Compound & Method & Reaction enthalpy at 298 K [kJ/mol] & Reaction entropy at 298 K and 1 bar [J/(mol K)] \\
\hline
gas-phase reaction MoF5 → MoF4 + F & PBE0-D3(BJ) & 383.2 & 138 \\